Task: estimate the HSE06 result for Pt2CuGa [P4/mmm].
Answer: calculated energy gap 0.0 eV